## In1 Ir1 O6 Rh1 (P-31c)
r2SCAN meta-GGA results
sizes of spin moments (with spin-orbit coupling, Rh): 0.41 μB
sizes of spin moments (with spin-orbit coupling, Ir): 0.78 μB
sizes of spin moments (with spin-orbit coupling, O): 0.18 μB
net spin moment (with spin-orbit coupling): 2.78 μB per formula unit

## NiRh3Pt4 (C2/m)
r2SCAN meta-GGA results
net moment: 0.35 μB/atom

## C6H10N4O (P-1)
r2SCAN+SOC results
valence spin splitting: 0.00 meV
valence spin splitting coefficient α: 0.00 eV Å
conduction spin splitting: 0.00 meV
conduction spin splitting coefficient α: 0.00 eV Å

## B1 F5 Pd1 (C2/c)
r2SCAN+rVV10 results
mean electron mass: 11.00 m_e

## Al2 B1 La1 Tc2 (P4/mmm)
r2SCAN meta-GGA results
colour CIELAB (L*): 72
colour CIELAB (a*): 10
colour CIELAB (b*): 8
colour CIELAB (C*): 13

## gadolinium orthogallate (R-3c)
r2SCAN meta-GGA results
mean spins with what they induce (Gd): 7 μB

## SrCa4Mg5 (P4/mmm)
r2SCAN meta-GGA results
states at the Fermi level: 0.79 per eV per atom

## Al3 Au4 In1 La2 (P-4m2)
r2SCAN meta-GGA results
plasma frequency: 4.85 eV
rms Fermi velocity: 5.94 ×10⁵ m/s
resistivity times mean free path: 13.3 ×10⁻¹⁶ Ω m²
lowest plasma frequency: 3.59 eV
highest plasma frequency: 5.36 eV
resistivity times mean free path along best axis: 11.1 ×10⁻¹⁶ Ω m²

## Gd2Re3B6 (C2/c)
r2SCAN meta-GGA results
site moments (Gd): 6.98 μB

## C2 S2 Sc1 Zr3 (P3m1)
r2SCAN meta-GGA results
mean Bader basin volume (Sc): 9.9 Å³
mean Bader basin volume (Zr): 12.7 Å³
mean Bader basin volume (C): 15.9 Å³
mean Bader basin volume (S): 22.0 Å³

## V2Pd8Ag (C2/m)
r2SCAN meta-GGA results
electrons per atom (filled shells, V 3d): 3.6
band centre from the Fermi level (filled shells, V 3d): -2.12 eV
electrons per atom (filled shells, Pd 4d): 9.3
band centre from the Fermi level (filled shells, Pd 4d): -2.95 eV
electrons per atom (filled shells, Ag 4d): 9.8
band centre from the Fermi level (filled shells, Ag 4d): -4.49 eV

## Fe1 P1 Ru1 (Pnma)
r2SCAN meta-GGA results
bulk modulus: 214 GPa